DFT results

1. LaInGa (space group P-6m2), +1.5% biaxial strain in the (10-10) plane: PET-OMat-S (machine-learned potential) strain energy Es 3.699 meV/atom, ⟨σ∥⟩ (tension positive) 1.432 GPa
2. LaAgTa2O7 (space group I-4m2), -1% uniaxial strain along [110]: HSEsol theoretical VBM–CBM gap 2.66 eV